Computed values

Within r2SCAN, the (01-12) facet of Y4Ba3O9 (space group R32, rhombohedral) is found to have a surface energy of 0.91 J/m². Within r2SCAN, Ti8Sr7BaO24 (space group Pm-3m, cubic) is found to have a shear modulus of 120 GPa and a Young's modulus of 298 GPa. Within r2SCAN+rVV10 with HSE06 band edges, a R-3c AlF3(0001)/C2/c Ta2O5(100) stack is found to have a valence offset (film less substrate) of -3.21 eV and a conduction offset (film less substrate) of 2.85 eV. Within r2SCAN+rVV10 with HSE06 band edges, a P2/c InTaO4(010)/Pca21 HfO2(100) stack is found to have a valence offset (film less substrate) of -0.128 eV and a conduction offset (film less substrate) of -0.809 eV. Within r2SCAN+rVV10 with HSE06 band edges, R-3c Ga2O3(0001) on P3121 Se(10-10) is found to have a valence offset (film less substrate) of -1.44 eV and a conduction offset (film less substrate) of 1.62 eV. a bilayer with InOCl on top of GeI2 was studied in HSE06 with r2SCAN's spin-orbit shift, where its calculated lower sheet's gap equals 2.66 eV and its calculated upper sheet's gap equals 4.25 eV. Within r2SCAN, SnCoLa4 (space group F-43m, cubic) is found to have a density of 6.86 g/cm³, an energy above competing phases of 133 meV/atom, a cohesive energy of 4.23 eV/atom and a states at Fermi level of 1.10 per eV per atom. Within r2SCAN+rVV10 with HSE06 band edges, P21/m Pt6Si5(001) on top of R-3m B6As(0001), lattice match 2 (remark: this method failed a lab check: a barrier's change between two metals on one substrate) is found to have an electron barrier of 1.41 eV and a hole barrier of 1.98 eV. Within r2SCAN+rVV10, P-6m2 GaSe(0001) on a Fm-3m Na2Te(111) substrate is found to have a work of separation of 0.205 J/m², a shortest distance across of 3.08 Å and an interface dipole of 0.235 eV. Within r2SCAN+rVV10, R3m BaTiO3(11-20) on a P-62m CaP(10-10) substrate is found to have a work of separation of 1.21 J/m², a shortest distance across of 1.67 Å and an interface dipole of 1.15 eV. a Fm-3m TbN(100)/Pnna GeAsSe(001) stack was studied in r2SCAN+rVV10 with HSE06 band edges (remark: 4f levels left out), where its valence offset (film less substrate) equals 1.32 eV and its conduction offset (film less substrate) equals -0.230 eV. Within r2SCAN+rVV10 with HSE06 band edges, a P42/mnm SnO2(100)/P63mc AlN(10-10) stack is found to have a valence offset (film less substrate) of -0.583 eV and a conduction offset (film less substrate) of -3.37 eV. Within r2SCAN+rVV10, rock salt-type TiN(110) with an Ir(111) overlayer is found to have a work of separation of 4.13 J/m², a work of adhesion (at most twice the metal's surface energy) of 4.13 J/m², a contact angle of 65.2 degrees and a spacing of 2.09 Å. Pm-3m HoHg(111) on a P63/mmc Mg(0001) substrate was studied in r2SCAN+rVV10, where its work of separation equals 1.64 J/m², its shortest distance across equals 2.68 Å and its contact potential equals 0.0811 eV. P-4m2 CdZnTe2(001) [zincblende (100)] on Ia-3 Mg3P2(100) was studied in r2SCAN+rVV10 with HSE06 band edges, where its valence offset (film less substrate) equals 0.449 eV and its conduction offset (film less substrate) equals -0.253 eV. Within r2SCAN+rVV10, Pnma CaTiO3(100) on a F-43m ZnS(110) substrate is found to have a work of separation of 1.11 J/m², a shortest distance across of 2.01 Å and an interface dipole of -1.50 eV.